Computed values

## K2NaSc3Se6 in Cm
vdW-DF3-opt2 results
remark: doubtful: it includes the strain energy of another functional's geometry
energy relative to the composition-weighted average of KScSe2 and NaScSe2 in their R3m forms: 9.582 meV per atom